Calculated properties

[DFT (r2SCAN)] NbMoS₄ (space group P-6m2), uniaxial strain ∥ [1-100]: +1%, transverse dimensions constant: density of states within about 0.2 eV of the Fermi energy = 0.422 states/eV per atom
[DFT (LDA)] ordered CuSe₀.₅Te₀.₅ (space group P-6m2), uniaxial strain ∥ [0001]: +1.6%, transverse dimensions constant: density of states within about 0.2 eV of the Fermi energy = 0.552 states/eV per atom, average Fermi velocity = 6.728 10⁵ m/s
[DFT (r2SCAN)] ordered Si₁.₅Ge₀.₅Ta (space group F222): density of states within about 0.2 eV of the Fermi energy = 0.536 states/eV per atom
[DFT (LDA)] Pt₃Pd₃Si₂ (space group Pmmm): density of states within about 0.2 eV of the Fermi energy = 0.326 states/eV per atom
[DFT-PBE] Ti2CN (space group R-3m), +4.5% uniaxial strain along [1-100], other dimensions held: density of states within about 0.2 eV of the Fermi energy = 0.355 states/eV per atom, average Fermi velocity = 5.632 10⁵ m/s, strain energy = 28.51 meV atom⁻¹, σ (uniaxial, tension positive) = 20.46 GPa
[RPBE] VHfSSe₃ (space group P3m1): density of states within about 0.2 eV of the Fermi energy = 0.318 states/eV per atom, DOS spin polarization near E_F = 67.24 %, largest atomic spin magnetic moment = 1.181 μB
[DFT-PBEsol] β1-NiZn: density of states within about 0.2 eV of the Fermi energy = 0.297 states/eV per atom, average Fermi velocity = 7.507 10⁵ m/s, isotropically averaged Drude plasma energy = 6.438 eV, ħω_p,ab = 5.536 eV, c-axis Drude plasma frequency = 7.941 eV, ρ × λ (directional average) = 9.468 10⁻¹⁶ Ω m²
[DFT-PBE] ordered Sn₀.₅Ge₀.₅C₄ (space group R3m): density of states within about 0.2 eV of the Fermi energy = 0.132 states/eV per atom
[DFT-PBE] Sn (space group Pm-3m) (remark: doubtful): density of states within about 0.2 eV of the Fermi energy = 0.597 states/eV per atom
[revPBE] WMo₂CrN₄ (space group P-3m1): density of states within about 0.2 eV of the Fermi energy = 0.487 states/eV per atom
[PBE+D3(BJ)] TiPS₃ (space group R-3): density of states within about 0.2 eV of the Fermi energy = 0.462 states/eV per atom, DOS spin polarization near E_F = 5.91 %, largest atomic spin magnetic moment = 0.502 μB
[DFT (r2SCAN)] SnReS₂Se₂ (space group P3m1): density of states within about 0.2 eV of the Fermi energy = 0.376 states/eV per atom
[rev-vdW-DF2] TeCrO₆ (space group Amm2), in the unit cell of WCrO₆: density of states within about 0.2 eV of the Fermi energy = 0.235 states/eV per atom
[rev-vdW-DF2] PbCuO₂ (space group P4/nmm), (001) in-plane biaxial strain of +0.8%: density of states within about 0.2 eV of the Fermi energy = 0.263 states/eV per atom, strain energy = 1.342 meV atom⁻¹, mean in-plane stress σ_∥ (positive = tensile) = 1.843 GPa
[r2SCAN+rVV10] Li₃Hg (space group Pm-3m), in the unit cell of Ag₃Hg: density of states within about 0.2 eV of the Fermi energy = 0.353 states/eV per atom, average Fermi velocity = 8.700 10⁵ m/s
[DFT (LDA)] NiSbTe₄ (space group P2/m), (010) in-plane biaxial strain of -0.8%: density of states within about 0.2 eV of the Fermi energy = 0.593 states/eV per atom, strain energy = 1.050 meV atom⁻¹, mean in-plane stress σ_∥ (positive = tensile) = -0.835 GPa